the silver thallium zirconium sulfide Ag3TlZrS4 (#215) was studied in hybrid DFT (HSE06), where its Hill-averaged Poisson ratio equals 0.391, its polycrystalline longitudinal sound velocity equals 2.946 km/s, its polycrystalline shear wave velocity equals 1.248 km/s and its Debye characteristic temperature from elastic data equals 138.4 K.

Nb6NiCu intermetallic (#200) was studied in DFT (r2SCAN), where its Hill-averaged Poisson ratio equals 0.311, its polycrystalline longitudinal sound velocity equals 5.811 km/s, its polycrystalline shear wave velocity equals 3.041 km/s and its Debye characteristic temperature from elastic data equals 398.3 K.

Within hybrid DFT (HSE06), the magnesium tin chloride MgSnCl6 (#148) (remark: doubtful: two programs disagree under PBEsol) is found to have a Hill-averaged Poisson ratio of 0.201.

the cesium potassium molybdenum fluoride Cs2KMoF6 (#225) was studied in DFT (r2SCAN), where its Hill-averaged Poisson ratio equals 0.297, its polycrystalline longitudinal sound velocity equals 3.835 km/s, its polycrystalline shear wave velocity equals 2.062 km/s and its Debye characteristic temperature from elastic data equals 254.7 K.

Within DFT (PBEsol), ScOs2 (Fd-3m) (on the lattice of NpOs2) is found to have a Hill-averaged Poisson ratio of 0.412.

Within DFT (r2SCAN), BaCuZn3 intermetallic (#221) (constrained to the BaPtZn3 lattice) is found to have a Hill-averaged Poisson ratio of 0.252, a polycrystalline longitudinal sound velocity of 3.406 km/s, a polycrystalline shear wave velocity of 1.961 km/s and a Debye characteristic temperature from elastic data of 226.7 K.

ordered Cd0.25Hg0.75S (#215) was studied in DFT (r2SCAN), where its Hill-averaged Poisson ratio equals 0.382, its polycrystalline longitudinal sound velocity equals 3.425 km/s, its polycrystalline shear wave velocity equals 1.498 km/s and its Debye characteristic temperature from elastic data equals 170.2 K.

NaSrGeNbO6 (#216) was studied in DFT (PBEsol), where its Hill-averaged Poisson ratio equals 0.250, its polycrystalline longitudinal sound velocity equals 7.984 km/s, its polycrystalline shear wave velocity equals 4.612 km/s and its Debye characteristic temperature from elastic data equals 675.4 K.